Th5Bi3 (P63/mcm) was studied in SevenNet-l3i5 (machine-learned potential), where its ΔE<sub>f</sub> equals -0.44 eV atom⁻¹.
ordered Mg<sub>0.25</sub>Zn<sub>0.75</sub>S (Pm-3m) was studied in SevenNet-l3i5 (machine-learned potential), where its ΔE<sub>f</sub> equals -0.73 eV atom⁻¹.
Cr3 Te3 Tl1 (P6<sub>3</sub>/m) was studied in DFT-LDA, where its ΔE<sub>f</sub> equals -0.17 eV atom⁻¹.
B2 TiPt (Pm-3m) was studied in DFT (PBE), where its ΔE<sub>f</sub> equals -0.79 eV atom⁻¹.